Formula & Case & Theory & Remark & dTS(O-H), breaking bond [Å] & Forming H-F bond distance at the TS [Å] & Imaginary frequency of the transition state (magnitude, rigid slab) [cm-1] & net Bader charge of the adsorbate at the transition state [e] & Zero-point energy correction to the forward activation energy [eV] \\
\hline
the reaction CH3OH* + F* → CH3O* + HF* on Mo(110) precovered with 10.7 F per nm² & 1.12 nm² cell & rev-vdW-DF2 & the layer has a lower arrangement that the search missed & 1.89 & 0.95 & 167 & -0.54 & -0.08 \\